First-principles data

Q: What does PET-MAD-S 1.6 (machine-learned potential) give for NaCuHgSiS4 (space group I-4, No. 82)?
A: The average volume per atom is 22 Å^3/atom.

Task: estimate the mBEEF result for W4V2CN5 (space group P3m1) (on the lattice of Nb4V2CN5).
Answer: density of electronic states g(E) within roughly 0.4 eV on either side of the Fermi level 0.572 states/eV per atom

Q: What does HSE12s give for ZnCd2HgSe4 (space group Pmm2)?
A: The calculated lowest direct band-gap energy E_dir is 1.228 eV.

Task: estimate the r²SCAN result for LaYSc2Au4Ga4 (space group C2/m, No. 12).
Answer: lattice constant a 16.17 Å, length of lattice vector b 4.445 Å, unit-cell parameter c 7.723 Å, density 9.424 g/cm3, mean nearest-neighbor separation 2.745 Å and conventional-cell β 118.5 degrees